| compound | case | functional | remark | C 1s BE (vs. E$_{vac}$ of the adsorbate-free surface, one-point calibration to experiment) [eV] |
|---|---|---|---|---|
| (101) face of alpha-cristobalite SiO$_2$ carrying 4.9 hydroxyls per square nanometre as single silanols | C atom (in C11H24N3Zr; bonded to 3 H and N; one of 6 alike) of reacted ZrCp(NMe2)3 (turned into C11H24N3Zr (with H from the slab, on O)), coverage 0.61 per nm² | HSE06 ΔSCF on r2SCAN+rVV10 geometries | its lab check passed, but had no case like this; other products may be lower | 291.13 |